Simulation summary

Formula  Case  Theory  Remark  Energy of the transition state relative to the gas-phase reactant [eV]
elementary step H₂O* → OH* + H* on EtCp-covered Mo(110) (2.3 EtCp nm⁻²)  1.75 nm² cell  rev-vdW-DF2  this method missed its lab check on clean surfaces' barriers; any barrier to entering the layer is left out  -0.09
the reaction Ir(EtCp)(cod)* → Ir(cod)* + (EtCp)* on Ir(211) precovered with 7.7 NH per nm²  1.82 nm² cell, cod: 1,5-cyclooctadiene  r²SCAN+rVV10//rev-vdW-DF2  the same calculation in rev-vdW-DF2 missed its lab check on clean surfaces' barriers; the saddle has no imaginary mode on a rigid slab; any barrier to entering the layer is left out; DFT didn't follow the whole path  -0.16
HCHO* → CH₂* + O* on Ru(0001) precovered with 5.9 C₂H₅/nm²  1.02 nm² cell  r²SCAN+rVV10//rev-vdW-DF2  the same calculation in rev-vdW-DF2 missed its lab check on clean surfaces' barriers; any barrier to entering the layer is left out  0.01
decomposition of H₂O* into OH* and H* over Rh(211) with MeCp preadsorbed at 1.7 × 10¹⁴ cm⁻²  1.78 nm² cell  rev-vdW-DF2  this method missed its lab check on clean surfaces' barriers; the layer has a lower arrangement that the search missed; counts from the reactant's rearranged layer; any barrier to entering the layer is left out  0.08